bimolecular gas-phase exchange MoHF<sub>5</sub> + BH<sub>3</sub> → MoH<sub>2</sub>F<sub>4</sub> + BH<sub>2</sub>F / PW6B95-D3(BJ)//ωB97X-D3(BJ) (remark: not checked against measurements; a species has a lower, rearranged form) / ΔH of reaction at 298 K: -99.9 kJ/mol
bimolecular gas-phase exchange SnH(CH<sub>3</sub>)<sub>3</sub> + SiH<sub>4</sub> → SnH<sub>2</sub>(CH<sub>3</sub>)<sub>2</sub> + SiH<sub>3</sub>CH<sub>3</sub> / ωB97M-V//ωB97X-D3(BJ) (remark: not checked against measurements) / ΔH of reaction at 298 K: -17.5 kJ/mol / ΔG<sub>rxn</sub> (100 °C, 1 bar): -21.9 kJ/mol / ΔG<sub>rxn</sub> (200 °C, 1 bar): -23.4 kJ/mol / ΔG<sub>rxn</sub> (300 °C, 1 bar): -25.0 kJ/mol / ΔG<sub>rxn</sub> (400 °C, 1 bar): -26.7 kJ/mol
gas-phase reaction MoO<sub>2</sub>Br<sub>2</sub> + CH<sub>3</sub>CH<sub>2</sub>OH → MoO<sub>2</sub>(CH<sub>3</sub>CH<sub>2</sub>O)Br + HBr / CCSD(T)//ωB97X-D3(BJ) (remark: the same calculation in ωB97M-V missed its lab check on transition metals' reaction enthalpies) / ΔH of reaction at 298 K: 7.7 kJ/mol
the gas-phase ligand exchange WH(O)F3 + AlH3 → WH2(O)F2 + AlH2F / CCSD(T)//ωB97X-D3(BJ) (remark: not checked against measurements) / ΔH of reaction at 298 K: -79.2 kJ/mol
gas-phase oxidative addition Rh(EtCp)(CO) + CH3CH2I → Rh(C2H5)(EtCp)I(CO) / ωB97M-V//ωB97X-D3(BJ) (remark: this method missed its lab check on transition metals' reaction enthalpies) / ΔH of reaction at 298 K: -196.2 kJ/mol / ΔG<sub>rxn</sub> (100 °C, 1 bar): -122.9 kJ/mol / ΔG<sub>rxn</sub> (200 °C, 1 bar): -102.7 kJ/mol / ΔG<sub>rxn</sub> (300 °C, 1 bar): -82.5 kJ/mol / ΔG<sub>rxn</sub> (400 °C, 1 bar): -62.4 kJ/mol
gas-phase reaction Si(CH<sub>3</sub>)<sub>2</sub>(OCH<sub>3</sub>)<sub>2</sub> + CH<sub>3</sub>OH → Si(CH<sub>3</sub>)(OCH<sub>3</sub>)<sub>3</sub> + CH<sub>4</sub> / PW6B95-D3(BJ)//ωB97X-D3(BJ) / ΔH of reaction at 298 K: -117.7 kJ/mol
gas-phase reaction CH2CHNCCH2 → CH2CN + CH2CH / ωB97M(2)//PBE0-D3(BJ) (remark: not checked against measurements) / molar reaction enthalpy at 298 K: 283.8 kJ/mol
the gas-phase protolysis WOF4 + (CH3)3CNH2 → WO((CH3)3CNH)F3 + HF / ωB97M-V//ωB97X-D3(BJ) (remark: this method missed its lab check on transition metals' reaction enthalpies) / ΔH of reaction at 298 K: 26.4 kJ/mol / ΔG<sub>rxn</sub> (100 °C, 1 bar): 36.9 kJ/mol / ΔG<sub>rxn</sub> (200 °C, 1 bar): 40.3 kJ/mol / ΔG<sub>rxn</sub> (300 °C, 1 bar): 43.5 kJ/mol / ΔG<sub>rxn</sub> (400 °C, 1 bar): 46.6 kJ/mol
bimolecular gas-phase exchange NbHCl<sub>4</sub> + SiH<sub>4</sub> → NbH<sub>2</sub>Cl<sub>3</sub> + SiH<sub>3</sub>Cl / r²SCAN-D4//ωB97X-D3(BJ) (remark: not checked against measurements) / ΔH of reaction at 298 K: 57.0 kJ/mol
bimolecular gas-phase exchange SiH<sub>3</sub>Br + AlH<sub>3</sub> → SiH<sub>4</sub> + AlH<sub>2</sub>Br / r²SCAN-D4//ωB97X-D3(BJ) (remark: not checked against measurements) / ΔH of reaction at 298 K: -81.3 kJ/mol
gas-phase reaction W(CH<sub>3</sub>O)<sub>2</sub>Cl<sub>3</sub> + CH<sub>3</sub>OH → W(CH<sub>3</sub>O)<sub>3</sub>Cl<sub>2</sub> + HCl / r²SCAN-D4//ωB97X-D3(BJ) (remark: the same calculation in ωB97M-V missed its lab check on transition metals' reaction enthalpies; strong spin-orbit coupling is left out) / ΔH of reaction at 298 K: 6.4 kJ/mol
bimolecular gas-phase exchange SnHCl<sub>3</sub> + AlH<sub>3</sub> → SnH<sub>2</sub>Cl<sub>2</sub> + AlH<sub>2</sub>Cl / ωB97M-V//ωB97X-D3(BJ) (remark: not checked against measurements) / ΔH of reaction at 298 K: -86.2 kJ/mol / ΔG<sub>rxn</sub> (100 °C, 1 bar): -92.4 kJ/mol / ΔG<sub>rxn</sub> (200 °C, 1 bar): -94.3 kJ/mol / ΔG<sub>rxn</sub> (300 °C, 1 bar): -96.2 kJ/mol / ΔG<sub>rxn</sub> (400 °C, 1 bar): -98.1 kJ/mol
gas-phase reaction Ti(OH)<sub>2</sub>I<sub>2</sub> + H<sub>2</sub>O → Ti(OH)<sub>3</sub>I + HI / r²SCAN-D4//ωB97X-D3(BJ) (remark: the same calculation in ωB97M-V missed its lab check on transition metals' reaction enthalpies) / ΔH of reaction at 298 K: 9.3 kJ/mol
bimolecular gas-phase exchange SnCl<sub>2</sub> + AlI<sub>3</sub> → SnClI + AlClI<sub>2</sub> / PW6B95-D3(BJ)//ωB97X-D3(BJ) (remark: not checked against measurements) / ΔH of reaction at 298 K: -23.6 kJ/mol
gas-phase reaction SiHCl<sub>2</sub>I + HI → SiHClI<sub>2</sub> + HCl / r²SCAN-D4//ωB97X-D3(BJ) / ΔH of reaction at 298 K: 17.7 kJ/mol
gas-phase reaction Al(CH<sub>3</sub>O)(CH<sub>3</sub>)Cl + CH<sub>3</sub>OH → Al(CH<sub>3</sub>O)<sub>2</sub>Cl + CH<sub>4</sub> / ωB97M-V//ωB97X-D3(BJ) / ΔH of reaction at 298 K: -120.3 kJ/mol / ΔG<sub>rxn</sub> (100 °C, 1 bar): -107.4 kJ/mol / ΔG<sub>rxn</sub> (200 °C, 1 bar): -103.4 kJ/mol / ΔG<sub>rxn</sub> (300 °C, 1 bar): -99.2 kJ/mol / ΔG<sub>rxn</sub> (400 °C, 1 bar): -95.0 kJ/mol